First-principles data

NiCo3Cr (P-1, triclinic) | r2SCAN | formation energy 0.15 eV per atom
KScNb6Cl18 (R3) | r2SCAN | formation energy -1.76 eV per atom
Rh9MoSc2 (P4/mmm, tetragonal) | r2SCAN | formation energy -0.52 eV per atom
Sc6CO3N2 (C2/m, monoclinic) | r2SCAN | formation energy -2.58 eV per atom